{"compound": "Y4GaAsS2", "space_group": "P2/m, #10", "system": "Cl_{S} defect (site 2 of 2), site fraction 1/8", "method": "r2SCAN", "N(E) within ~0.4 eV of E_F [states/eV per atom]": 0.276}
{"compound": "Fe3Co7", "space_group": "P-6m2", "system": "Ru substituting for Fe (site 1 of 2), 11.1% Ru", "method": "r²SCAN+rVV10", "N(E) within ~0.4 eV of E_F [states/eV per atom]": 0.885, "near-E_F spin polarization [%]": -65.26, "total spin moment per cell [Bohr magnetons]": 60.21, "largest on-site spin moment [Bohr magnetons]": 2.849}
{"compound": "ScIr2Ga7", "space_group": "Fmmm, #69", "system": "Hg_{Ga} defect (4-fold site), site fraction 1/21", "method": "r²SCAN+SOC", "N(E) within ~0.4 eV of E_F [states/eV per atom]": 0.402}
{"compound": "Y2CuSe", "space_group": "R-3m, #166", "system": "Zr_{Y} defect, site fraction 1/14", "method": "r2SCAN", "N(E) within ~0.4 eV of E_F [states/eV per atom]": 0.665}
{"compound": "MgWRh6", "space_group": "P4/mmm, #123", "system": "Al_{Mg} defect, site fraction 1/4", "method": "HSE06", "N(E) within ~0.4 eV of E_F [states/eV per atom]": 0.495}
{"compound": "CaMg3", "space_group": "P63/mmc, #194", "method": "HSE06", "N(E) within ~0.4 eV of E_F [states/eV per atom]": 0.486}
{"compound": "Ti3Zn3N", "space_group": "Fd-3m, #227", "method": "optB88-vdW", "N(E) within ~0.4 eV of E_F [states/eV per atom]": 0.745}
{"compound": "ordered Sc7Hf0.5Ti0.5", "space_group": "Amm2, #38", "system": "neutral Vac_{Sc} defect (site 1 of 7), 32 atoms per supercell", "method": "BEEF-vdW", "N(E) within ~0.4 eV of E_F [states/eV per atom]": 1.651}
{"compound": "Co6BSnPb", "space_group": "F-43m, #216", "method": "BEEF-vdW", "N(E) within ~0.4 eV of E_F [states/eV per atom]": 1.237, "near-E_F spin polarization [%]": -41.07, "largest on-site spin moment [Bohr magnetons]": 0.600}
{"compound": "GeSi4C4Sn", "space_group": "Cm, #8", "method": "PBEsol", "N(E) within ~0.4 eV of E_F [states/eV per atom]": 0.108}
{"compound": "Y3ScO", "space_group": "R-3m, #166", "system": "Cl_{O} defect, site fraction 1/7", "method": "OFR2", "N(E) within ~0.4 eV of E_F [states/eV per atom]": 1.238}
{"compound": "CePd2Zn3", "space_group": "P6/mmm, #191", "system": "Ga_{Zn} defect, site fraction 1/18", "method": "PBEsol", "N(E) within ~0.4 eV of E_F [states/eV per atom]": 1.829, "near-E_F spin polarization [%]": 38.63, "total spin moment per cell [Bohr magnetons]": 4.127, "largest on-site spin moment [Bohr magnetons]": 0.556}
{"compound": "Ag2Al", "space_group": "Cm, #8", "system": "neutral Al_{Ag} defect (site 4 of 4), 36 atoms per supercell", "method": "HSE06", "N(E) within ~0.4 eV of E_F [states/eV per atom]": 0.237}
{"compound": "BeAg2SnSe4", "space_group": "I-42m, #121", "system": "Pb_{Sn} defect, site fraction 1/4", "method": "PBEsol", "N(E) within ~0.4 eV of E_F [states/eV per atom]": 0.276}
{"compound": "PtAu2Sn3", "space_group": "R-3c", "system": "Ge substituting for Sn, 1 in 12", "method": "r2SCAN", "N(E) within ~0.4 eV of E_F [states/eV per atom]": 0.346}
{"compound": "Ti4AuZnC2", "space_group": "P-6m2, #187", "method": "HSE06", "N(E) within ~0.4 eV of E_F [states/eV per atom]": 0.469}
{"compound": "Rh6CoCuGa8", "space_group": "I4/mmm, #139", "method": "PBEsol", "N(E) within ~0.4 eV of E_F [states/eV per atom]": 0.438, "near-E_F spin polarization [%]": -0.79, "largest on-site spin moment [Bohr magnetons]": 0.377, "ΔE_mix vs. P4/mmm Rh3CoGa4 and P4/mmm Rh3CuGa4 [meV per atom]": 10.76}
{"compound": "CrV2WN4", "space_group": "P-6m2", "system": "O substituting for N (next to 3 V and 3 W), 1 in 16", "method": "vdW-DF-cx", "N(E) within ~0.4 eV of E_F [states/eV per atom]": 0.556}
{"compound": "ordered Ag3Ga0.5Al0.5", "space_group": "P4/mmm, #123", "system": "neutral Ag_{Al} defect, 32 atoms per supercell", "method": "HSE06", "N(E) within ~0.4 eV of E_F [states/eV per atom]": 0.238}
{"compound": "MgY3N", "space_group": "Pm-3m", "method": "AM05", "N(E) within ~0.4 eV of E_F [states/eV per atom]": 0.912}
{"compound": "CaCuIn", "space_group": "P31m, #157", "method": "r²SCAN+SOC", "N(E) within ~0.4 eV of E_F [states/eV per atom]": 0.539}
{"compound": "ordered Hf0.5Ti0.5N", "space_group": "P63/mmc, #194", "system": "neutral Vac_{Ti} defect, 32 atoms per supercell", "method": "r2SCAN", "N(E) within ~0.4 eV of E_F [states/eV per atom]": 0.200}
{"compound": "Hf3Co4Ge2Si2", "space_group": "Immm", "system": "neutral Ge vacancy, 33-atom cell", "method": "SOGGA", "N(E) within ~0.4 eV of E_F [states/eV per atom]": 0.699}
{"compound": "CoIn6", "space_group": "P4/mmm, #123", "system": "Zn_{In} defect (site 1 of 3), site fraction 1/24", "method": "r2SCAN", "N(E) within ~0.4 eV of E_F [states/eV per atom]": 0.550}
{"compound": "TiNb2WAl12", "space_group": "Cmm2", "method": "BEEF-vdW", "N(E) within ~0.4 eV of E_F [states/eV per atom]": 0.215}
{"compound": "Ta5Mo2", "space_group": "R-3m, #166", "method": "r2SCAN", "N(E) within ~0.4 eV of E_F [states/eV per atom]": 0.898}
{"compound": "TiTaPt2Al4", "space_group": "Pmm2", "system": "neutral Pt vacancy (next to 6 Al, 2 Pt, 2 Ta and 2 Ti), 32-atom cell", "method": "r²SCAN+D3(BJ)-ATM", "N(E) within ~0.4 eV of E_F [states/eV per atom]": 0.608}
{"compound": "LuAlC", "space_group": "P21/m", "method": "optB88-vdW", "N(E) within ~0.4 eV of E_F [states/eV per atom]": 0.136}
{"compound": "K2BaTa3O9", "space_group": "P-3m1", "system": "Zr substituting for Ta (site 2 of 2), 1 in 6", "method": "LDA", "N(E) within ~0.4 eV of E_F [states/eV per atom]": 0.117}
{"compound": "ScMnPt2", "space_group": "P4/mmm", "method": "vdW-DF", "N(E) within ~0.4 eV of E_F [states/eV per atom]": 0.497, "near-E_F spin polarization [%]": -79.33, "largest on-site spin moment [Bohr magnetons]": 3.762}
{"compound": "Ti3Ru", "space_group": "P4/mmm, #123", "method": "PBEsol", "N(E) within ~0.4 eV of E_F [states/eV per atom]": 1.173}
{"compound": "Cr6InSi", "space_group": "Pm-3", "system": "neutral In vacancy, 32-atom cell", "method": "PBEsol", "N(E) within ~0.4 eV of E_F [states/eV per atom]": 0.807}